DFT results

DFT (r2SCAN) predicts that an O atom (bonded to 1 In, 1 Ga and 1 Zn; 2.85 Å from the defect) at interstitial H (charge -1; as H on metal; nearest metals Ga at 1.8 Å, In at 2.0 Å, Zn at 2.3 Å, Ga at 2.9 Å and In at 3.2 Å) in InGaZnO4 in the amorphous phase (remark: such values missed their lab check; a learned potential made the glass; usually not the lowest form at this charge; includes a lasting rearrangement of the glass) has a quadrupole coupling C_Q of ¹⁷O of -3.31 MHz and a field-gradient asymmetry η of 0.86.